DFT results

r2SCAN predicts that Ca2CuAl3 (space group No. 194) has a free-carrier plasma frequency of 3.6 eV, a root-mean-square Fermi velocity of 0.55 ×10⁶ m/s, a ħω_ln of 22 meV, an Allen–Dynes root-mean-square phonon frequency ω_2 of 26 meV, an electron-phonon coupling constant λ times mean square phonon energy of 170 meV² and a phonon energy at which the cumulative electron-phonon coupling λ(ω) reaches half its total of 25 meV. r2SCAN predicts that Ca2PdZn2 (space group No. 71) has a free-carrier plasma frequency of 4.8 eV, a root-mean-square Fermi velocity of 0.56 ×10⁶ m/s, an electronic density of states N(E_F) for both spin directions of 0.61 per eV per atom, a λ_e-ph of 0.42, a transport electron-phonon coupling constant of 0.43 and a phonon energy at which the cumulative transport electron-phonon coupling reaches half its total of 12 meV. PBEsol with spin–orbit coupling predicts that Sc2AsTe (space group No. 194) has a free-carrier plasma frequency of 3.3 eV, a root-mean-square Fermi velocity of 0.42 ×10⁶ m/s, an electronic density of states N(E_F) for both spin directions of 0.52 per eV per atom, a λ_e-ph of 0.21, a transport electron-phonon coupling constant of 0.24 and a phonon energy at which the cumulative transport electron-phonon coupling reaches half its total of 24 meV. PBEsol with spin–orbit coupling predicts that ε-Fe2N-type W2C has an ω_p (E ∥ a) of 4.4 eV and a plasma frequency ω_p along c of 4.6 eV.